First-principles data

## reduced-density amorphous InGaZnO4 (ρ = 5.24 g cm⁻³), O atom (neighbours Ga at 1.78 Å (which has 4 O), Ga at 1.89 Å (4 O), Zn at 1.93 Å (4 O); 3.51 Å from the defect) at an O vacancy holding one H (charge -1; as H on metal; the missing O was bonded to 2 In and 1 Zn; nearest metals In at 1.6 Å, In at 1.8 Å, Zn at 2.2 Å, Zn at 2.6 Å and In at 3.4 Å)
LAK ΔSCF on r2SCAN geometries results
remark: not checked against measurements; a learned potential made the glass; metals trap two of the electrons, and in HSE06 such forms are almost never as stable as charge +1; without the cell's charged background, about 0.2 eV higher per unit of positive charge
O 1s BE shift vs. mean O BE of the defect-free film: -0.09 eV